Simulation summary

Task: estimate the PBEsol on r2SCAN geometries result for chromium diffusion via vacancies in tetragonal Ti2CN (I4_1/amd, #141) (alloy with ordered site occupancy, diffusing atom at a Ti lattice site, forming a pair with a missing Ti atom) (remark: not checked against measurements).
Answer: solute-vacancy binding energy (positive if they attract) 0.17 eV

Task: estimate the LAK on r2SCAN geometries result for an In atom (bonded to 5 O; 3.43 Å from the defect) at an O vacancy holding one H (charge -1; as H on metal; the missing O was bonded to 2 In and 1 Zn; nearest metals In at 1.4 Å, In at 2.0 Å, Zn at 3.1 Å, Zn at 3.2 Å and In at 3.7 Å) in indium zinc oxide (amorphous, 2 In per 1 Zn) (remark: such values missed their lab check, which had only other elements; a learned potential made the glass; metals trap two of the electrons, and in HSE06 such forms are almost never as stable as charge +1; includes a lasting rearrangement of the glass; the sign means little, as η is near 1).
Answer: quadrupole coupling C_Q of ¹¹⁵In -208 MHz

Task: estimate the r2SCAN+rVV10 on rev-vdW-DF2 geometries result for an ordered monolayer of the phosphonic acid C6H7O3P (R-PO(OH)2 → RPO3H* + H*, R = phenyl, H* on a surface anion) on bare tetragonal SrTiO3(001), TiO2-ended (surface density 4.95 molecules per nm², 3 in each cell) (remark: not checked against measurements; not every molecule is bonded to the surface; protons moved, so the layer isn't quite the equation's product).
Answer: reaction energy per molecule (from the uncoated surface and the gas, negative if favourable) -2.96 eV

Q: What does r2SCAN ΔSCF on r2SCAN+rVV10 geometries give for a surface Hf atom (bonded to 6 O and N, and to F of the adsorbate; 1.6 Å below the adsorbate-free surface's top heavy atom) beside intact adsorbed MoF6 on amine-functionalized monoclinic HfO2(001) bearing 3.8 bridging NH2 and 3.8 bridging OH groups per square nanometer (at a coverage of 0.95/nm²) (remark: its lab check passed, but had no case like this; the surface is metastable, as it has a lower form; at best metastable, as a reacted form is lower; less sure for a transition metal in a compound)?
A: The core-level Hf 4f7/2 binding-energy shift (relative to the substrate's own line) is 0.41 eV, the initial-state part of the Hf 4f7/2 shift (relative to the substrate's own line) is 0.35 eV and the final-state (screening) part of the Hf 4f7/2 shift (relative to the substrate's own line) is 0.06 eV.